lutetium pyrosilicate (P4_12_12, tetragonal), Cu interstitial by r2SCAN, against HSE06's band edges -> defect's donor level, below the conduction-band bottom 1.49 eV, defect's acceptor level, above the valence-band top 5.54 eV, defect's deepest level, from the nearer band edge 2.21 eV
Re6C2N (Cmcm), (310) surface by r2SCAN -> surface energy 3.3 J/m²
Ti2Re2Rh2AlSi2 (I4/mmm, tetragonal) by r2SCAN -> volume 14 Å³ per atom
Zr7WNi8As8 (Pm, monoclinic) by r2SCAN -> volume 15 Å³ per atom
CsSc3Th2S6 (R-3m, rhombohedral) by r2SCAN -> volume 23 Å³ per atom
LiSn2O3(OH)3 (010) (Pnma, orthorhombic) by r2SCAN+rVV10 -> ionization potential 7.8 eV
Bi3InS6 (R3m, rhombohedral) by r2SCAN+rVV10 -> volume 25 Å³ per atom
Sc3Ta3Os8Sn2 (Pm-3m, cubic) by r2SCAN+rVV10 (remark: with spin-orbit coupling) -> energy above competing phases 54 meV/atom
silicon monosulfide (Cmcm, orthorhombic) by HSE06 -> computed band gap 0.7 eV
KSc3SnS6 (P2_1/m, monoclinic) by r2SCAN+rVV10 -> volume 23 Å³ per atom
NdIr4B4 (P4_2/n, tetragonal) by r2SCAN (remark: 4f levels left out) -> computed band gap 0.0 eV
ZrRuIrGa (011) (Pmmm, orthorhombic) by r2SCAN -> surface energy 2.2 J/m²